We ran r2SCAN meta-GGA on the (001) surface of Fe6AlSi (space group P4/mmm) (ending in 2 Fe over FeSi and, on the other side, ending in FeAl over 2 Fe) and found that its averaged surface energy E_surf is 2.34 J/m^2 and its half the trace of the mean surface stress tensor (tensile positive) is 2.1 N/m. We ran r2SCAN meta-GGA on the (10-10) surface of Sc9Al3N2 (space group P-3m1) (ending in half a plane of ScAl over 2 Sc) and found that its outward relaxation of surface Sc atoms relative to the slab center is -0.16 angstrom and its outward relaxation of surface Al atoms relative to the slab center is -0.25 angstrom.